| Compound | Space group | System | Functional | Remark | Result | expt. |
|---|---|---|---|---|---|---|
| F4 Mo1 O2 Rb2 | No. 40 | vanadium incorporated on the Mo sublattice, optimal growth conditions for forming the defect | r²SCAN with HSE06 band edges | - | formation energy with the Fermi level at midgap 1.57 eV | - |
| Ga1 Ge1 P1 Sr2 | No. 11 | - | HSE06+SOC | - | Seebeck coefficient S of the undoped material at 300 K along the principal axis of lowest conductivity 9 μV K⁻¹; Seebeck coefficient S of the undoped material at 600 K along the principal axis of lowest conductivity -4 μV K⁻¹ | - |
| Cr1 Cu1 F6 | No. 148 | temp. 600 K | r²SCAN+U | - | ω at 50% κ_ph accumulation (100 nm grains) 100 cm⁻¹; ω at 90% κ_ph accumulation (100 nm grains) 248 cm⁻¹ | - |
| Ir1 Ni2 Si1 | No. 123 | - | r²SCAN | - | abs(C_Q) for Ir 446 MHz; highest-frequency Ir NQR line 223 MHz | - |
| BaC8 | Fddd | - | r²SCAN | - | light transmittance τ_v of a 10 nm layer 67 % | - |
| Cr1 Pt2 Rh1 | No. 123 | - | r²SCAN | - | spectral width of the indefinite-permittivity range 0.00 eV | - |
| 2H-WSe2 | No. 194 | - | HSE06+SOC | - | intrinsic electrical conductivity divided by the relaxation time at 600 K 1.3e-05 ×10¹⁸ per Ω m s | - |
| Cr1 In1 Rh2 | No. 225 | - | r²SCAN+SOC | - | MAE/V 0.45 MJ/m³; magnetocrystalline energy 0.17 meV per magnetic atom | - |
| F2 Hg1 I2 Rb2 | No. 139 | - | r²SCAN+rVV10 | - | abs(C_Q) for Hg 209 MHz; highest-frequency Hg NQR line 105 MHz | - |
| Al4 Co3 Cu1 | No. 123 | - | r²SCAN | - | lowest plasmon energy ħω_pl 18.78 eV | - |
| Cd1 O1 | No. 160 | positive charge carriers (holes) | HSE06+SOC | - | Seebeck coefficient (1e+18 cm⁻³ doping, 900 K) 663 μV K⁻¹; Seebeck coefficient (1e+19 cm⁻³ doping, 900 K) 588 μV K⁻¹; Seebeck coefficient (1e+20 cm⁻³ doping, 900 K) 393 μV K⁻¹; Seebeck coefficient (1e+21 cm⁻³ doping, 900 K) 206 μV K⁻¹ | - |
| Ir2 La6 Pt1 Rh1 | No. 146 | - | r²SCAN | - | principal EFG component V_zz at the Pt site -10.3 ×10²¹ V/m²; EFG asymmetry parameter η at the Pt site 0.00 | - |
| La4RuIr | C2/c | - | r²SCAN | - | abs(C_Q) for Ir 158 MHz; highest-frequency Ir NQR line 89.2 MHz | - |
| O5 S2 Sm2 Ti2 | No. 139 | r²SCAN-relaxed geometry | G0W0 from HSE06 | 4f levels left out | theoretical smallest direct band-gap energy E_g,dir 2.50 eV | band gap 2.0 eV (approximate value) |
| Mo1 Ni14 V1 | No. 123 | - | r²SCAN+SOC | - | MAE/V -0.12 MJ/m³; magnetocrystalline energy -0.032 meV per magnetic atom | - |
| Ag1 Cu1 Ge1 Hg1 Se4 | No. 82 | - | r²SCAN+rVV10 | - | principal EFG component V_zz at the Ag site 0.57 ×10²¹ V/m² | - |
| Au1 Ba2 Pd2 | No. 71 | Au-197 Moessbauer spectrometry | r²SCAN | - | gold quadrupole splitting Δ -3.97 mm/s; principal EFG component V_zz at the Au site -35.6 ×10²¹ V/m²; EFG asymmetry parameter η at the Au site 0.57 | - |
| Bi(0001) on GaN(10−10) (wurtzite structure) | - | - | r²SCAN+rVV10 | this method failed its lab check | Young's contact angle 48 deg | - |
| MnCoPt2 | P4/mmm | - | r²SCAN | - | principal EFG component V_zz at the Pt site 14.0 ×10²¹ V/m²; EFG asymmetry parameter η at the Pt site 0.12 | - |
| C2/m As2Te3(001) on R-3m GeSb2Te4(0001) | - | - | r²SCAN+rVV10 with HSE06 band edges | this method missed its lab check | band offset VBM(As2Te3) − VBM(GeSb2Te4) -0.05 eV; band offset CBM(As2Te3) − CBM(GeSb2Te4) 0.40 eV | - |
| Zr2VAu | P4/mmm | - | r²SCAN | - | principal EFG component V_zz at the Au site -25.2 ×10²¹ V/m²; EFG asymmetry parameter η at the Au site 0.00; abs(C_Q) for Au 333 MHz; highest-frequency Au NQR line 166 MHz | - |
| Ag2 Pd8 Rh1 | No. 12 | - | r²SCAN+SOC | - | m_orb(Rh) for M ∥ [102] 0.142 μ_B; m_orb(Rh) for M ∥ b 0.141 μ_B | - |
| anorpiment (As2S3) | - | - | r²SCAN+SOC | - | undoped Seebeck coefficient at 900 K in the density-of-states scattering model 324 μV K⁻¹ | - |
| Co1 La1 N1 | No. 131 | - | r²SCAN+SOC | - | MAE/V -0.53 MJ/m³; magnetocrystalline energy -0.17 meV per magnetic atom | - |
| Fe1 Mn3 Ti4 | No. 123 | - | r²SCAN | - | elastic constant C11 203 GPa; elastic constant C12 39.5 GPa; elastic constant C13 50.2 GPa; elastic constant C33 208 GPa | - |
| Bi1 Ga1 Se5 Sr2 | No. 36 | - | r²SCAN+rVV10 | - | single-axis rms displacement u_rms (Sr, 298 K) 0.115 Å; single-axis rms displacement u_rms (Bi, 298 K) 0.103 Å; single-axis rms displacement u_rms (Ga, 298 K) 0.104 Å; single-axis rms displacement u_rms (Se, 298 K) 0.106 Å | - |
| LiNbO3-type MgTiO3 | R3c | Ti on Mg's site | DD-RSH-CAM | further charges may be stable | (+/2+) thermodynamic transition level below the conduction band edge 2.07 eV; (-/+) thermodynamic transition level below the conduction band edge 0.99 eV | - |
| TlHgPuCl6 | P-31c | - | r²SCAN+U | - | principal EFG component V_zz at the Hg site -0.78 ×10²¹ V/m²; EFG asymmetry parameter η at the Hg site 0.29; abs(C_Q) for Hg 7.31 MHz; highest-frequency Hg NQR line 3.71 MHz | - |
| Ba1 Ga1 Nd1 O4 | No. 19 | Gd incorporated on the Nd sublattice, optimal growth conditions for forming the defect | r²SCAN with HSE06 band edges | further charges may be stable | formation energy with the Fermi level at midgap 0.18 eV | - |
| Ba1 O9 Si4 | No. 188 | neutral Si-site vacancy, Wyckoff position 6k (0.45, 0.03, 0.25), Si-rich limit | r²SCAN | - | formation energy E_f 12.21 eV | - |
| As1 Bi3 Te6 | No. 160 | - | HSE06+SOC | - | thermoelectric power of the undoped crystal parallel to the a axis at 300 K -11 μV K⁻¹; thermoelectric power of the undoped crystal parallel to the a axis at 600 K -17 μV K⁻¹; thermoelectric power of the undoped crystal parallel to the a axis at 900 K -30 μV K⁻¹; thermopower S (undoped, c direction, 300 K) 302 μV K⁻¹; thermopower S (undoped, c direction, 600 K) 227 μV K⁻¹; thermopower S (undoped, c direction, 900 K) 173 μV K⁻¹ | - |
| BiTeCl/PtO2 van der Waals heterostructure | - | - | r²SCAN+rVV10 with HSE06 band edges | this method failed a lab check: barrier for holes | band offset VBM(PtO2) − VBM(BiTeCl) -1.007 eV | - |